Calculated properties

rev-vdW-DF2 gives the dissociation of adsorbed Ir(CH₂CHCH₂)₃ into adsorbed Ir(CH₂CHCH₂)₂(CH₂CHCH) and H on O-precovered Ir(111) (7.4 O atoms per nm²) (simulation cell of 1.61 nm² in the surface plane) (remark: the barrier may be too low, as DFT didn't follow the whole path) a dTS(C-H), breaking bond of 1.44 angstrom, an absolute value of the transition-state imaginary frequency, frozen slab of 464 cm-1, a total net Bader charge of the adsorbed species in the TS geometry of 0.50 e and a change in forward activation energy on including zero-point energy of -0.17 eV.
rev-vdW-DF2 gives the reaction CH3OH* → CH2OH* + H* on Rh(111) precovered with 1.9 (Cp) per nm² (1.57 nm² cell) a dTS(C-H), breaking bond of 1.51 angstrom, an absolute value of the transition-state imaginary frequency, frozen slab of 886 cm-1, a total net Bader charge of the adsorbed species in the TS geometry of -0.04 e and a change in forward activation energy on including zero-point energy of -0.15 eV.
rev-vdW-DF2 gives CH₃CH₂CH₂CH(a) → CH₃CH₂CH₂C(a) + H(a) on the Pt(111) facet a dTS(C-H), breaking bond of 1.33 angstrom, an absolute value of the transition-state imaginary frequency, frozen slab of 71 cm-1, a total net Bader charge of the adsorbed species in the TS geometry of 0.00 e and a change in forward activation energy on including zero-point energy of -0.08 eV.